DFT results

revPBE gives a neutral N monovacancy (V_N) in Ca2ZnN2 [I4/mmm, #139] (25-atom simulation cell, with respect to the elemental phases) (remark: doubtful: it includes the strain energy of another functional's geometry) a ΔE_f of 1.1 eV. PBEsol predicts that a neutral Ti antisite on the In site (Ti_In) in Ti2InC MAX phase (32-atom simulation cell, with respect to the elemental phases) has a ΔE_f of 1.4 eV. r²SCAN predicts that a neutral C monovacancy (V_C) in Ta3CN2 [R32, #155] (24-atom simulation cell, with respect to the elemental phases) has a ΔE_f of 2.2 eV. r²SCAN+D3(BJ)-ATM predicts that a neutral Ti-on-Mo antisite in HfTiMo2Si4 [C2/m] (32-atom cell, from the pure elements) (remark: doubtful: it includes the strain energy of another functional's geometry) has a ΔE_f of -0.3 eV. PET-OMat-S (machine-learned potential) gives a neutral Co monovacancy (V_Co) in cobalt triantimonide skutterudite (Co-rich environment, 32 atoms per supercell) a ΔE_f of 2.1 eV. r²SCAN+rVV10 predicts that a neutral Co monovacancy (V_Co) in 2H delafossite silver cobalt oxide (32-atom simulation cell, with respect to the elemental phases) has a ΔE_f of 5.1 eV. PBE gives a neutral Ti vacancy (site 1 of 3) in NbTi3O8 [Pmm2] (24-atom cell, from the pure elements) a ΔE_f of 8.7 eV. PBE predicts that a neutral O monovacancy (V_O) in delafossite LaCuO2 [R-3m, #166] (32-atom simulation cell, with respect to the elemental phases) has a ΔE_f of 5.1 eV. PET-OMat-S (machine-learned potential) predicts that a neutral Si monovacancy (V_Si) (site 4 of 4) in Ge2Si [P3m1, #156] (Si-rich environment, 36 atoms per supercell) has a ΔE_f of 2.7 eV. r²SCAN+rVV10 gives a neutral W antisite on the Se site (W_Se) (site 1 of 4) in TaW2MoSe8 [Pmm2, #25] (24-atom simulation cell, with respect to the elemental phases) a ΔE_f of 4.6 eV. PBE+D3(BJ) predicts that a neutral Se antisite on the W site (Se_W) in TaWS2Se2 [P3m1, #156] (24-atom simulation cell, with respect to the elemental phases) has a ΔE_f of 4.8 eV. MACE-MPA-0 (machine-learned potential) gives a neutral Cu monovacancy (V_Cu) in Cu2Al3 [P-3m1, #164] (Cu-rich environment, 30 atoms per supercell) a ΔE_f of 0.7 eV.